r2SCAN+rVV10 shifted to the HSE06 gap run on GdYO2Br2 in P4mm finished: ordinary index no at 589 nm (E ⊥ c) = 2.05, refractive index at 589 nm for light polarized along c = 1.96
r2SCAN+rVV10 shifted to the HSE06 gap run on CsGdTe2 in P6_3/mmc finished: ordinary index no at 589 nm (E ⊥ c) = 2.92, refractive index at 589 nm for light polarized along c = 2.66
r2SCAN+U shifted to the HSE06 gap run on MoO(SO4) in P-1 finished: index of refraction at 589 nm for light polarized 43° from the c-axis = 2.61, refractive index at 589 nm in a direction 43° from the b axis = 1.85, 589 nm refractive index along an indicatrix axis inclined at 37° to a = 1.86
r2SCAN+U+rVV10 shifted to the HSE06 gap run on (H3O)Fe(H5O2)F5·2H2O in Pc finished: refractive index n along [010] at λ = 589 nm = 1.45, refractive index at 589 nm normal to the bc plane = 1.46, refractive index at 589 nm for light polarized along c = 1.47
r2SCAN+U shifted to the HSE06 gap run on NaCe2Br6 in P-31m finished: ordinary index no at 589 nm (E ⊥ c) = 1.92, refractive index at 589 nm for light polarized along c = 1.85
r2SCAN+rVV10 shifted to the HSE06 gap run on Sr4PS2Cl in I4/mmm finished: ordinary index no at 589 nm (E ⊥ c) = 2.47, refractive index at 589 nm for light polarized along c = 2.58
r2SCAN+rVV10 shifted to the HSE06 gap run on Cs2CuNbSe4 in Fddd finished: refractive index na at 589 nm = 2.64, refractive index n along [010] at λ = 589 nm = 2.40, refractive index at 589 nm for light polarized along c = 2.36
r2SCAN shifted to the HSE06 gap run on BaPt4As6 in C2/c finished: 589 nm refractive index along an indicatrix axis inclined at 13° to a = 4.72, refractive index n along [010] at λ = 589 nm = 5.13, index of refraction at 589 nm for light polarized 14° from the c-axis = 5.30
r2SCAN+rVV10 shifted to the HSE06 gap run on PdCl4 in C2/c finished: 589 nm refractive index along an indicatrix axis inclined at 20° to a = 3.39, refractive index n along [010] at λ = 589 nm = 3.61, index of refraction at 589 nm for light polarized 14° from the c-axis = 4.14
r2SCAN+rVV10 shifted to the HSE06 gap run on C9H9Cl2N3O3S in P-1 finished: index of refraction at 589 nm for light polarized 25° from the c-axis = 1.55, 589 nm refractive index along an indicatrix axis inclined at 43° to a = 1.84, refractive index at 589 nm in a direction 33° from the b axis = 1.92
r2SCAN shifted to the HSE06 gap run on TlH2AsO4 in I-42d finished: ordinary index no at 589 nm (E ⊥ c) = 1.84, refractive index at 589 nm for light polarized along c = 1.80
r2SCAN shifted to the HSE06 gap run on Na2Sc2RuO6 in C2/m finished: n(589 nm) nearly ⊥ ab = 1.90, 589 nm refractive index along an indicatrix axis inclined at 5° to a = 2.11, refractive index at 589 nm in a direction 5° from the b axis = 2.24
r2SCAN shifted to the HSE06 gap run on ZrGe2O6 in P-31m finished: ordinary index no at 589 nm (E ⊥ c) = 2.00, refractive index at 589 nm for light polarized along c = 2.01
r2SCAN+rVV10 shifted to the HSE06 gap run on C6H8Br2Cl4N4Pd in C2/c finished: 589 nm refractive index along an indicatrix axis inclined at 16° to a = 1.70, refractive index n along [010] at λ = 589 nm = 1.75, index of refraction at 589 nm for light polarized 41° from the c-axis = 1.95
r2SCAN+U shifted to the HSE06 gap run on BaGaWO5 in C2/c finished: refractive index at 589 nm for light polarized along c = 1.21, refractive index n along [010] at λ = 589 nm = 2.16, refractive index at 589 nm normal to the bc plane = 2.17
r2SCAN+rVV10 shifted to the HSE06 gap run on NpSe2I2 in C2/m finished: refractive index at 589 nm in a direction 15° from the b axis = 2.32, index of refraction at 589 nm for light polarized 40° from the c-axis = 2.68, 589 nm refractive index along an indicatrix axis inclined at 23° to a = 2.98
r2SCAN+rVV10 shifted to the HSE06 gap run on C19H15NO4 in P-1 finished: refractive index at 589 nm in a direction 30° from the b axis = 1.57, refractive index at 589 nm for light polarized almost perpendicular to the bc plane = 1.98, index of refraction at 589 nm for light polarized 29° from the c-axis = 2.04
r2SCAN+rVV10 shifted to the HSE06 gap run on CsRb4P4 in C2/m finished: refractive index along c* at a wavelength of 589 nm = 2.04, RI (λ = 589 nm, close to the ac-plane normal) = 2.13, 589 nm refractive index along an indicatrix axis inclined at 5° to a = 2.39
r2SCAN+rVV10 shifted to the HSE06 gap run on RbErZnTe3 in Cmcm finished: refractive index na at 589 nm = 2.94, refractive index n along [010] at λ = 589 nm = 2.64, refractive index at 589 nm for light polarized along c = 2.88
r2SCAN shifted to the HSE06 gap run on orthorhombic Ba2In2O5 finished: refractive index na at 589 nm = 2.11, refractive index n along [010] at λ = 589 nm = 2.03, refractive index at 589 nm for light polarized along c = 2.02
r2SCAN shifted to the HSE06 gap run on Ra2MgB6O12 in R-3 finished: ordinary index no at 589 nm (E ⊥ c) = 1.72, refractive index at 589 nm for light polarized along c = 1.63
r2SCAN shifted to the HSE06 gap + SOC run on Ca3UP4 in P2/c finished: index of refraction at 589 nm for light polarized 32° from the c-axis = 3.59, refractive index n along [010] at λ = 589 nm = 3.76, 589 nm refractive index along an indicatrix axis inclined at 52° to a = 3.87
r2SCAN+U shifted to the HSE06 gap run on Eu2NiMnO6 double perovskite finished: index of refraction at 589 nm for light polarized 23° from the c-axis = 2.90, refractive index n along [010] at λ = 589 nm = 2.91, 589 nm refractive index along an indicatrix axis inclined at 58° to a = 3.10
r2SCAN+rVV10 shifted to the HSE06 gap run on C5H4O2N2 in P2_1/m finished: refractive index n along [010] at λ = 589 nm = 1.49, refractive index na at 589 nm = 1.89, refractive index along c* at a wavelength of 589 nm = 1.92
r2SCAN shifted to the HSE06 gap run on BiPdTeO6 in P-31c finished: ordinary index no at 589 nm (E ⊥ c) = 2.47, refractive index at 589 nm for light polarized along c = 2.51
r2SCAN+rVV10 shifted to the HSE06 gap run on C6H18Cl2N6Pt in P21/c finished: 589 nm refractive index along an indicatrix axis inclined at 17° to a = 1.72, refractive index n along [010] at λ = 589 nm = 1.74, index of refraction at 589 nm for light polarized 33° from the c-axis = 1.81
r2SCAN+rVV10 shifted to the HSE06 gap run on C20H28S4 in P-1 finished: index of refraction at 589 nm for light polarized 43° from the c-axis = 1.67, refractive index at 589 nm in a direction 23° from the b axis = 1.95, 589 nm refractive index along an indicatrix axis inclined at 34° to a = 2.05
r2SCAN shifted to the HSE06 gap run on Y3Si6N11 in P4bm finished: ordinary index no at 589 nm (E ⊥ c) = 2.20, refractive index at 589 nm for light polarized along c = 2.16
r2SCAN+U shifted to the HSE06 gap run on Mn2ScO4 in Imma finished: refractive index na at 589 nm = 2.36, refractive index n along [010] at λ = 589 nm = 2.37, refractive index at 589 nm for light polarized along c = 2.25
r2SCAN+rVV10 shifted to the HSE06 gap run on C8H16O4 in I4 finished: ordinary index no at 589 nm (E ⊥ c) = 1.58, refractive index at 589 nm for light polarized along c = 1.56
r2SCAN shifted to the HSE06 gap run on Na3LiNp2N6 in C2/m finished: index of refraction at 589 nm for light polarized 10° from the c-axis = 2.40, refractive index at 589 nm for light polarized almost perpendicular to the bc plane = 3.21, refractive index n along [010] at λ = 589 nm = 3.57
r2SCAN+rVV10 shifted to the HSE06 gap run on SnIr2S5 in P2/m finished: n(589 nm) nearly ⊥ ab = 3.65, 589 nm refractive index along an indicatrix axis inclined at 4° to a = 3.70, refractive index n along [010] at λ = 589 nm = 3.72